First-principles data

[SevenNet-0 (machine-learned potential)] RbScO2(110) surface in I-42d, No. 122, 6.3 Å thick: surface energy = 0.91 J/m²
[DFT (r2SCAN)] Zr2Zn3 in Cmcm, (001) surface, 8.4 Å film: surface energy = 1.75 J/m²